{"compound": "MoSSe", "system": "two-dimensional crystal", "method": "r²SCAN", "computed smallest direct gap [eV]": 1.789}
{"compound": "ZrMoCS", "space_group": "P63mc", "system": "P3m1 order with 100% unlike pairs", "method": "GGA-PBE", "remark": "doubtful: it includes the strain energy of another functional's geometry", "energy relative to the P-6m2 order with 100% unlike pairs [meV/atom]": -6.639}
{"compound": "ordered PtGe₀.₅Si₀.₅", "space_group": "No. 26", "system": "biaxial ε∥ = +1.5%, (001) plane", "method": "MACE-MPA-0 (machine-learned potential)", "energy relative to the unstrained cell [meV/atom]": 4.709, "mean in-plane stress, positive in tension [GPa]": 3.078}
{"compound": "HfV3N4", "space_group": "P4/mmm", "method": "optB88-vdW", "density of states within about 0.2 eV of the Fermi level [states/eV per atom]": 0.838}
{"compound": "cubic CsPbBr3", "space_group": "Pm-3m", "method": "HSE06@PBE", "computed smallest direct gap [eV]": 1.949}
{"compound": "ordered NaTa₀.₅Nb₀.₅O₃", "space_group": "No. 146", "system": "biaxial ε∥ = -1%, (0001) plane", "method": "AM05", "electron effective mass [m_e]": 0.74}
{"compound": "α-cristobalite GeO₂", "space_group": "No. 92", "method": "rev-vdW-DF2", "electron effective mass [m_e]": 0.43}
{"compound": "GaAlN2", "space_group": "Cm", "system": "-1.2% biaxial strain in the (100) plane", "method": "GGA-PBE", "lattice constant a [Å]": 11.68, "lattice constant b [Å]": 3.136, "lattice constant c [Å]": 5.425, "density [g/cm³]": 4.710, "mean distance to the nearest neighbour [Å]": 1.905, "shortest distance from N to its first shell of neighbours [Å]": 1.884}